| crystal | symmetry | case | method | remark | result |
|---|---|---|---|---|---|
| ScAl7N8 | Cm | silicon incorporated on the aluminum sublattice, an ordered alloy, on the 4b site with 4 N neighbours at a mean 1.89 Å | DFT (r2SCAN) | this charge state isn't settled | nearest-neighbour Si–N distance, charge state 0 1.78 Å; displacement of Si from the lattice site in charge state 0 0.17 Å |
| GaAl7N8 | Cm | silicon incorporated on the nitrogen sublattice, an ordered alloy, on the 2a site with 3 Al + 1 Ga neighbours at a mean 1.91 Å | DFT (r2SCAN) | this charge state isn't settled | nearest-neighbour Si–N distance, charge state +5 1.83 Å; displacement of Si from the lattice site in charge state +5 1.61 Å; nearest-neighbour Si–Ga distance, charge state +2 2.32 Å; displacement of Si from the lattice site in charge state +2 0.15 Å; nearest-neighbour Si–Al distance, charge state +1 2.27 Å; displacement of Si from the lattice site in charge state +1 0.10 Å |